Computed values

With PBEsol+DMFT, we obtain for a manganese-on-nickel substitution (Mn_Ni) in Mg2Ni3As [R-3m, no. 166] (1 out of 12) a largest persistent d-electron local moment in the paramagnet of 2.895 μ_B and a largest equal-time local magnetic moment of any d shell of 3.153 μ_B. Calculations on neutral xenon in an interstitial position (Xe_i) in NiAu2Sb6 [P-31m, no. 162] (27 atoms/cell) with r2SCAN yield a D(E) averaged from about 0.4 eV below to about 0.4 eV above EF of 0.417 states/eV per atom. Calculations on Ru3Rh3Co [R3m, no. 160] with SOGGA yield a D(E) averaged from about 0.2 eV below to about 0.2 eV above EF of 1.203 states/eV per atom, a spin polarization near the Fermi level of -7.72 % and a maximum local spin moment of 1.779 μ_B. Calculations on Mg2CdHgSe4 [I-4] with HSE06 yield a calculated band gap of 2.07 eV. With optB88-vdW, we obtain for a neutral vacancy on the nitrogen sublattice (v_N) in TaVN [P3m1, no. 156] (27 atoms/cell) a D(E) averaged from about 0.4 eV below to about 0.4 eV above EF of 0.632 states/eV per atom. With HSE06, we obtain for Mo4SSeTe6 [P1, no. 1] a calculated max. energy gap near EF of 0.775 eV and a calculated E_LUMO − E_HOMO of 0.775 eV. Calculations on the (110) surface of BaAg2SiSe2Te2 [Fmm2] (7.3 Å film) with HSE06 yield a calculated band gap of 2.49 eV. Calculations on a (10-10)-oriented film of Y3RhGa3Sn2 (approximately 12 Å thick, indexed in the unit cell of the ordered structure) with HSE06 yield a D(E) averaged from about 0.2 eV below to about 0.2 eV above EF of 0.359 states/eV per atom.